ordered In0.8Al0.2P (space group R3m, No. 160), -1% equibiaxial strain in (0001) by PBE → volume 24.8 Å³/atom
SnPtS4 (space group P3m1) by PBE (remark: doubtful: it includes the strain energy of another functional's geometry) → formation energy -0.34 eV/atom
Mo2S3Se (space group P3m1) by PBE0@PBE → calculated smallest direct gap 2.482 eV
Cs2HgBr4 (cesium tetrabromomercurate(II)) (space group P2_1, No. 4), at the lattice parameters of Cs2HgI4 by LDA → hole mass (harmonic mean over directions) 1.263 m_e
Ta (tantalum metal) (space group Im-3m, No. 229) by vdW-DF-cx → bulk modulus 210 GPa; vs expt.: bulk modulus 196.3 GPa (bcc, polycrystal, 298 K)
TiO2 (titania) (space group P3_221, No. 154), at the lattice parameters of GeO2 by PBE (remark: without LO-TO splitting) → highest zone-center phonon frequency 885 cm-1; vs expt.: unstrained TiO2 (rutile, P42/mnm): highest zone-centre phonon 24.78 THz, or 826.6 cm⁻¹ (B2g mode, Raman scattering)
ordered Zr0.25Ti0.75Si0.5Ge0.5 (space group Pmm2, No. 25), at a pressure of 12 GPa by PBE → density of states within about 0.2 eV of the Fermi level 0.544 states/eV per atom
La2NiMnS6 (lanthanum nickel manganese sulfide) (space group Fm-3m, No. 225) by PBE → density of states within about 0.2 eV of the Fermi level 0.340 states/eV per atom, spin polarisation near the Fermi level -15.16 %, largest spin moment on one atom 3.206 μB
PbGe3 (space group R3m) by PBEsol → formation energy 0.19 eV/atom
zinc-blende gallium(III) antimonide by PBEsol → density 5.572 g/cm³, mean distance to the nearest neighbour 2.646 Å, lattice constant a 6.111 Å, mean distance from the Sb site to its 4 nearest neighbours 2.646 Å; vs expt.: density 5.6137 g/cm³ (single crystal, 298 K), a = 6.096 Å (zincblende, 298 K)
KGeI3 (potassium germanium triiodide) (space group Pm-3m, No. 221) by LDA → shear modulus (Hill average) 12.95 GPa, Young's modulus (Hill average) 32.95 GPa, elastic constant C11 56.44 GPa, elastic constant C12 7.89 GPa, elastic constant C44 8.27 GPa
TiNbBr6 (titanium niobium bromide) (space group Fm-3m, No. 225), at a pressure of 1 GPa by LDA → net magnetic moment 0.00 μB/atom
cubic cadmium(II) sulfide (space group F-43m, No. 216) by PBE+D3 (remark: doubtful: it includes the strain energy of another functional's geometry) → energy relative to the R3m (form 1) structure 0.28 meV/atom
FeCr2O4 (iron(II) chromite) (space group Fd-3m, No. 227), biaxially strained by +2% in the (001) plane, cell otherwise fixed by PBEsol → mean distance to the nearest neighbour 1.985 Å, shortest distance from Fe to its first shell of neighbours 1.982 Å, longest distance from Fe to its first shell of neighbours 1.982 Å
LuIn2GaO6 (lutetium indium gallium oxide) (space group P-6m2, No. 187) by r2SCAN → elastic constant C33 256.3 GPa, elastic constant C44 69.87 GPa, Poisson's ratio (Hill average) 0.344, longitudinal speed of sound in a polycrystal 5.819 km/s, transverse speed of sound in a polycrystal 2.837 km/s, elastic Debye temperature 405.9 K
MoIrSe4 (space group P2/m) by LDA (remark: doubtful: it includes the strain energy of another functional's geometry) → formation energy -0.13 eV/atom
Ca2F3Cl (space group R3m, No. 160) by r2SCAN → mean electronic relative permittivity 2.396, long-wavelength refractive index (mean over directions) 1.548, birefringence (extraordinary less ordinary index) -0.013
In6GaAs7 (indium gallium arsenide) (space group R3m, No. 160) by PBE (remark: doubtful: it includes the strain energy of another functional's geometry) → formation energy -0.23 eV/atom
Li3Co2NiO6 (lithium cobalt nickel oxide) (space group C2/m, No. 12), -0.8% equibiaxial strain in (001) by PBEsol → longest distance from Li to its first shell of neighbours 2.172 Å, strain normal to the (001) plane 0.663 %
GaLu3O6 (gallium lutetium oxide) (space group R3, No. 146) by PBE0 → calculated band gap 6.35 eV
C15 HfW2 (space group Fd-3m, No. 227) by LDA → calculated band gap 0.00 eV
Ag5In3Sb4 (silver indium antimonide) (space group Pmm2, No. 25), +3.6% [001]/[010] shear strain by PBEsol → calculated band gap 0.00 eV
ordered Hf0.8Zr0.2N (space group I4/m, No. 87) by PBEsol → density of states within about 0.2 eV of the Fermi level 0.303 states/eV per atom
alpha-trisilicon tetranitride (space group P31c, No. 159), -0.5% equibiaxial strain in (0001) by PET-OMat-S (machine-learned potential) → energy relative to the unstrained cell 0.820 meV/atom, mean in-plane stress, positive in tension -2.403 GPa